First-principles data

PBEsol gives SnAl2MgAs4 in I-42m, tetragonal a calculated bandgap energy of 1.06 eV. vdW-DF2 gives Al2NP in Pmn2_1, orthorhombic (+3% (001) biaxial strain) a calculated bandgap energy of 0.53 eV. HSE06 predicts that Sn3Ca2O8 in C2/m, monoclinic (ε_[010] = -2%, uniaxial) has a calculated bandgap energy of 4.40 eV. r2SCAN+rVV10 predicts that SnGe in C2/m (at 4 GPa) has a calculated bandgap energy of 0.16 eV. DD-RSH-CAM gives V2Mg3O8 in Cmce, orthorhombic (-0.5% (001) biaxial strain) a calculated bandgap energy of 6.98 eV. As measured, unstrained V2Mg3O8 (Cmce) has an optical gap of 3.85 eV (fundamental absorption boundary, optical absorption). HSE06 predicts that SnTi3O8 in Immm, orthorhombic has a calculated bandgap energy of 3.44 eV. optB88-vdW gives BiCdCs in P4/nmm, tetragonal a calculated bandgap energy of 0.00 eV. r2SCAN+D3(BJ) predicts that Nb2SrCa2BaO9 in P-3m1, trigonal has a calculated bandgap energy of 3.62 eV.